Calculated properties

## Mg3In2 (space group R-3m)
GGA-PBE results
remark: doubtful: it includes the strain energy of another functional's geometry
formation energy: -0.01 eV/atom

## t-ZrO$_2$
PET-OMat-S (machine-learned potential) results
mean lattice thermal conductivity at 300 K: 3.756 W/(m K)
lattice thermal conductivity across the c axis at 300 K: 4.052 W/(m K)
lattice thermal conductivity along the c axis at 300 K: 3.164 W/(m K)
mean lattice thermal conductivity at 300 K with a single isotope of each element: 3.764 W/(m K)
observed: thermal conductivity = 2.3 W/(m K) (TZP ceramic), thermal conductivity = 2.5 W/(m K) (tetragonal, ceramic, 293 K, Y2O3-stabilised (Y-TZP))

## ordered Sn$_{0.25}$Si$_{0.75}$ (space group P$\bar{4}$m2, #115)
GGA-PBE results
energy of mixing from Sn and Si in the Fd-3m structure: 122.2 meV/atom

## CuAl2-type Ta$_2$Ni
MACE-MPA-0 (machine-learned potential) results
formation energy: -0.23 eV/atom